Computed values

MACE-MPA-0 (machine-learned potential) run on rhombohedral ordered Ba0.5Sr0.5Te (R3m, No. 160) finished: bulk modulus = 31 GPa
DFT (PBEsol) run on rhombohedral ordered CuAl0.5Ga1.5O4 (R-3m, No. 166) finished: bulk modulus = 186 GPa
rVV10 run on hexagonal Hf1 S2 Te2 W1 (P-6m2, No. 187) finished: bulk modulus = 43 GPa
PET-OMat-S (machine-learned potential) run on hexagonal Ag1 Al2 Au1 O4 (P-6m2, No. 187), 1/1 superlattice finished: bulk modulus = 162 GPa
PET-OMat-S (machine-learned potential) run on YIrRh2C (P4/mmm) finished: bulk modulus = 206 GPa
HSE06 hybrid DFT run on trigonal Ba1 Bi1 O6 Ta1 (P312, No. 149) finished: bulk modulus = 84 GPa
HSE06 hybrid DFT run on monoclinic Ag2 In3 Ir1 (P2/m, No. 10) finished: bulk modulus = 92 GPa
DFT (PBEsol) run on orthorhombic ordered Mg0.5Cd0.25Zn0.25Te0.75Se0.25 (Pmm2, No. 25) finished: bulk modulus = 42 GPa